Calculated properties

When an N atom (bonded to 2 H and C, and to Co of the surface) of intact adsorbed BuNH2 on Co(0001) (clean surface) (θ = 1.19 nm⁻²) is calculated with r2SCAN ΔSCF on r2SCAN+rVV10 geometries (remark: its lab check passed, but had no case like this), the core-level N 1s binding energy (from the Fermi level, calibrated to one measured line) is 399.62 eV. When a free-standing 0.87 nm diameter [111] nanowire of RuSi (space group Pm-3m) (24 atoms per repeat, as Ru12Si12) is calculated with DFT-r2SCAN (remark: this method missed its lab check on elements' work functions), the work function is 4.59 eV. When Si-substituted BAs (F-43m, B-site dopant fraction 3.12%, dopant concentration 1.1×10²¹ cm⁻³) (periodic neutral impurities, r2SCAN lattice of the undoped host, spin-orbit coupling neglected) is calculated with DFT-r2SCAN (remark: not checked against measurements), the shift on doping of the lowest level into which the conduction band edge splits is -0.120 eV, the spectral weight of the lowest level into which the conduction band edge splits is 90 %, the shift on doping of the second-lowest level into which the conduction band edge splits is -0.052 eV and the spectral weight of the second-lowest level into which the conduction band edge splits is 9 %. We ran optB88-vdW//rev-vdW-DF2 on the reaction Al(CH3)2Cl* → Al(CH3)2* + Cl* on Al/Sc-terminated Al3Sc(111) precovered with 7.7 Br per nm² (1.16 nm² cell) (remark: the same calculation in rev-vdW-DF2 missed its lab check on clean surfaces' barriers; the saddle has no imaginary mode on a rigid slab; any barrier to entering the layer is left out; the saddle is mainly another motion than the bond's breaking) and found that its energy of the transition state relative to the gas-phase reactant is 0.40 eV. When a surface Ti atom (bonded to 4 O, and to 2 O of the adsorbate; 1.4 Å below the adsorbate-free surface's top heavy atom) beside the adsorbed product of the step OH* + H2O2 → OOH* + H2O on (001)-oriented anatase TiO2 after surface hydroxylation (4.7 × 10¹⁴ terminal OH groups/cm²) (θ = 0.78 nm⁻²) is calculated with PBEsol ΔSCF on r2SCAN+rVV10 geometries (remark: the real surface's full reconstruction is left out; its calibration, in a metal, may not carry over; the product may have lower forms; less sure for a transition metal in a compound), the core-level Ti 2p3/2 binding energy (from the vacuum level of the adsorbate-free surface, calibrated to one measured line) is 462.73 eV. When N on O's site in amorphous In-Ga oxide (In:Ga = 1:5) (at an O site originally bonded to Ga at 1.84 Å, Ga at 1.85 Å, Ga at 2.14 Å) is calculated with DFT-HSE06 (remark: a learned potential made the glass; not checked against measurements, and a related check on crystals missed; a single hole may be bound too weakly; one site in one model), the effective correlation energy U is 0.39 eV. When the As(Si)-N(C) associate in 4H-SiC (space group P63mc, no. 186) (lowest formation energy configuration for each q) is calculated with DFT-HSE06 (remark: a charge isn't stable at this strain; not checked against measurements), the change in formation energy at a hydrostatic volume change of -1.5% (charge +1, Fermi level at the valence band top) is 65 meV and the change in formation energy at -2% biaxial strain in the (001) plane (charge +1, Fermi level at the valence band top) is 299 meV. We ran harmonic transition-state theory on rev-vdW-DF2 on the H-elimination step cyclo[CH2CH2CH2CH2CH2CH]* → cyclo[CH2CH2CH2CH2CHCH]* + H* on an Rh(100) slab (remark: this method missed its lab check on barriers) and found that its log10 of the forward rate constant in s⁻¹ (200 °C) is 10.7, its log10 of the forward rate constant in s⁻¹ (300 °C) is 11.0, its log10 of the forward rate constant in s⁻¹ (400 °C) is 11.3 and its log10 of the backward rate constant in s⁻¹ (300 °C, per site at unit coverages) is 6.5. When the Sr(Hf)-Y(Hf) associate in ordered Hf0.5Zr0.5O2 (space group Pc, no. 7) (polar orthorhombic phase, Hf and Zr in alternate (001) planes, charge 0, spin 1/2, about C1 symmetry, nucleus: Hf with 7 O at 1.96 to 2.25 Å, 3.14 Å from the atom with the most spin) is calculated with DFT-HSE06 (remark: a lower, rearranged state exists; the isotropic part lacks core polarization), the isotropic ¹⁷⁷Hf hyperfine coupling a is -5.47 MHz and the axial ¹⁷⁷Hf hyperfine coupling b (A∥ = a + 2b) is -0.14 MHz. When the ligand transfer F* + SiBr(CH3)3 → Br* + SiF(CH3)3, which hands Br to a top Si atom (originally bonded to 3 O and 1 F) on α-cristobalite SiO2(101) with 4.9 F per nm² (1.63 nm² cell) is calculated with HSE06-D3(BJ)//r2SCAN+rVV10 (remark: r2SCAN+rVV10 missed its lab check on barriers), the activation barrier (from the adsorbed state) is 1.96 eV, the transition-state energy (relative to the separated reactants) is 1.46 eV, the reverse barrier (from the adsorbed products) is 1.67 eV and the overall barrier (largest rise from any state to a later one, desorption included) is 1.96 eV. We ran RPBE//rev-vdW-DF2 on the loss of one H atom from adsorbed (CH3)3CNH2 to the Mo(110) surface, leaving (CH3)3CNH* and H*, at a NH precoverage of 10.7 per nm² (lateral cell area: 1.12 nm²) and found that its energy of the transition state relative to the gas-phase reactant is 1.80 eV and its energy of the transition state less that on the clean surface, both relative to the gas is 1.25 eV. When a metal with a share of the trapped electrons at interstitial H (charge -1; with two electrons trapped on metals) in amorphous In-Ga-Zn-O (In:Ga:Zn = 1:4:1) is calculated with HSE06 ΔSCF on r2SCAN geometries (remark: not checked against measurements; a learned potential made the glass; without the cell's charged background, about 0.2 eV higher per unit of positive charge; some sites may ionize in a larger cell; some sites include a lasting rearrangement of the glass; most sites are probably less stable than at charge +1), the core-level Zn 2p binding-energy shift (relative to its element's mean in the defect-free film, mean over 6 sites where that is Zn) is -0.33 eV, the core-level Zn 2p binding-energy shift (relative to its element's mean in the defect-free film, lowest of 6 sites where that is Zn) is -0.57 eV and the core-level Zn 2p binding-energy shift (relative to its element's mean in the defect-free film, highest of 6 sites where that is Zn) is 0.02 eV. We ran r2SCAN+rVV10 on tungsten (110) surface, bare before adsorption, with 1.2 × 10¹⁴ I atoms/cm² adsorbed (A = 0.85 nm² per surface cell) (remark: this method missed its lab check on level shifts) and found that its work function is 4.50 eV and its change in work function from the unmodified surface is -0.43 eV. When the reaction Mo(CO)* → Mo* + CO* on Mo/Si-terminated tetragonal MoSi2(110) is calculated with harmonic transition-state theory on RPBE//rev-vdW-DF2, the log10 of the forward rate constant in s⁻¹ (200 °C) is 12.9, the log10 of the forward rate constant in s⁻¹ (300 °C) is 12.9, the log10 of the forward rate constant in s⁻¹ (400 °C) is 12.8 and the log10 of the backward rate constant in s⁻¹ (300 °C, per site at unit coverages) is 10.5. We ran r2SCAN+rVV10 on InMe3 adsorbed on bare Si(111), with adatoms and rest atoms (2×2) (undissociated, 0.65 molecules/nm²) (remark: at best metastable, as a reacted form is lower in r2SCAN+rVV10) and found that its net Bader charge on the adsorbate is -0.25 e and its vacuum level shift on adsorption is 0.49 eV. We ran RPBE on r2SCAN geometries on Na migration by the vacancy mechanism in Nb2N (space group P-31m) (on Nb's site, paired with a vacancy of Nb) (remark: not checked against measurements) and found that its solute-vacancy binding energy (positive if they attract) is 0.40 eV. When an O atom (bonded to 2 In and 2 Zn; 3.02 Å from the defect) at an O vacancy (charge +2; the missing O was bonded to 2 In and 2 Zn; nearest metals In at 2.4 Å, In at 2.7 Å, Zn at 2.7 Å, Zn at 2.7 Å and Zn at 2.7 Å) in amorphous In-Zn oxide (In:Zn = 1:1) is calculated with HSE06 on r2SCAN geometries (remark: such values missed their lab check; a learned potential made the glass), the quadrupole coupling C_Q of ¹⁷O is -2.28 MHz. We ran LC-ωPBE-D3(BJ)/SMD//B3LYP-D4 on the aqueous-phase reaction of OH⁻ and N(CH3)4⁺ with the silicon cluster model Si(SiH3)2F-SiH3 that breaks the Si–Si bond (microsolvated by 3 additional H2O, c(preassociated etchant) = 1 mol/L, associative path) (remark: this method missed its lab check; the change with temperature is unreliable) and found that its log10 of the Eyring rate per bond in s⁻¹ (80 °C, 1 mol/L of preassociated etchant) is 6.8. We ran r2SCAN+rVV10 on an isolated slab with 6 metal-atom layers built from bulk non-polar Pbcn HfO2 in the (100) orientation (indexed using lattice parameters 4.9, 5.7 and 5.2 Å, applied biaxial strain of -3%, nothing adsorbed) (remark: not checked against measurements; it may have no barrier to the lower form; only metastable) and found that its mean bond length of O bound to 2 cations (at the face with the lower vacuum level) is 1.97 Å, its mean Bader charge of O bound to 2 cations (at the face with the lower vacuum level) is -1.21 e, its mean bond length of O bound to 4 cations (at the face with the lower vacuum level) is 2.25 Å and its mean Bader charge of O bound to 4 cations (at the face with the lower vacuum level) is -1.38 e. When W on Nb's site at the 1/2⟨111⟩ screw dislocation in Nb (space group Im-3m) (Burgers vector 1/2⟨111⟩, line along ⟨111⟩, one defect per 8.5 Å of line) is calculated with DFT-PBEsol, the distance from W to its nearest atom (at the core) is 2.71 Å, the Löwdin charge of W (at the core) is 0.12 e, the distance of its best site from the core's centre is 8.9 Å and the excess Voronoi volume of its best site in the clean core is -0.6 %. We ran RPBE on rescaled r2SCAN geometries on a free-standing 1.14 nm thick (001) film of TaP (space group I41md) (8 atomic layers, unlike faces with the top one Ta-terminated, with 9 H atoms/nm² adsorbed in an ordered layer on the top face) (remark: not checked against measurements) and found that its adsorption energy per H atom (against ½ H2, negative if bound, without zero-point energy) is -0.90 eV. We ran HSE06-D3(BJ) on r2SCAN+rVV10 geometries on a bilayer of MoSiGeN4 (N-Si-N-Mo-N-Ge-N from the bottom) in AbBcBbA CaAbAaC stacking (sites lettered from the bottom, anions in capitals) (remark: not checked against measurements; sensitive to the layer spacing, which this method didn't relax) and found that its energy relative to AbBcBbA BcCaCcB stacking is -7.35 meV per unit cell. We ran PBE0-D3(BJ)//ωB97X-D3(BJ) on the gas-phase dissociation Nb(iPr)Cl4 → Nb(iPr)Cl3 + Cl (remark: not checked against measurements) and found that its bond dissociation energy at 0 K is 3.14 eV. When an added Ni atom in a-Zn2SiO4 (q = +2, average of the lowest-energy sites of the cells) is calculated with DFT-r2SCAN (remark: this method missed its lab check; a learned potential made the glass), the distance from Ni to its nearest atom is 1.96 Å.